First-principles data

* rhombohedral LaKSSe (R3m): RPA@r²SCAN (remark: doubtful: it includes the strain energy of another functional's geometry) formation energy -2.10 eV/atom
* orthorhombic Ag4Ni3Sr2 (Fmmm): DFT-r2SCAN (remark: doubtful: it includes the strain energy of another functional's geometry) formation energy -0.02 eV/atom
* Hg4S3Se (P3m1): DFT-PBEsol (remark: doubtful) formation energy -0.17 eV/atom
* Lu4NO3 (Pm-3m): DFT (LDA) formation energy -2.95 eV/atom
* rhombohedral PbB2SnO6 (R-3): RPA@r²SCAN formation energy -2.17 eV/atom
* rhombohedral Mg3BeS2Te2 (R3m): DFT-PBEsol formation energy -0.96 eV/atom
* Co3Pt4Cu (P4/mmm): MACE-MPA-0 (machine-learned potential) formation energy -0.11 eV/atom
* rhombohedral V2Hf3C2N3 (R3m): DFT-r2SCAN (remark: doubtful: it includes the strain energy of another functional's geometry) formation energy -1.37 eV/atom
* cubic RuLaNaH6 (F-43m): DFT-PBEsol formation energy -0.55 eV/atom
* monoclinic Zn2Au2Sc3Ge2 (Cm): SevenNet-0 (machine-learned potential) formation energy -0.66 eV/atom
* Ga4P3As (R3m): DFT-PBEsol formation energy -0.38 eV/atom
* orthorhombic GeHfO4 (Amm2): DFT-PBEsol formation energy -2.51 eV/atom
* tetragonal Ga2NbTiAs2 (P4mm): TM formation energy -0.56 eV/atom
* monoclinic CdMgSn2Pb2Te6 (C2): DFT-r2SCAN formation energy -0.47 eV/atom
* wurtzite AlSb: DFT-r2SCAN formation energy -0.25 eV/atom [observed: AlSb (zincblende, F-43m): formation enthalpy -50.4 kJ/mol (298.15 K)]
* rhombohedral Ag3RhSr4 (R-3m): mBEEF formation energy -0.26 eV/atom
* Mn3Fe9Co2Ni (Cm): DFT-HSE06 (remark: doubtful: it includes the strain energy of another functional's geometry) formation energy 0.48 eV/atom
* monoclinic Nb2Hf3N5 (C2/m): PET-OMAD-S (machine-learned potential) formation energy -1.65 eV/atom
* monoclinic C12H8AuN5O3 (C2): r²SCAN+rVV10 (remark: doubtful: it includes the strain energy of another functional's geometry) formation energy 0.01 eV/atom
* trigonal Hg2CdMgS4 (P3m1): DFT-HSE06 formation energy -0.68 eV/atom
* monoclinic CrTi2HfC4 (C2/m): DFT-r2SCAN formation energy -0.72 eV/atom
* monoclinic TaW2ZrC4 (C2/m): SOGGA (remark: doubtful: it includes the strain energy of another functional's geometry) formation energy -0.36 eV/atom
* trigonal FeMgRbCsH6 (P3m1): PET-OMat-S (machine-learned potential) formation energy -0.25 eV/atom
* orthorhombic RhNb (Pmma): AM05 (remark: doubtful: it includes the strain energy of another functional's geometry) formation energy -0.39 eV/atom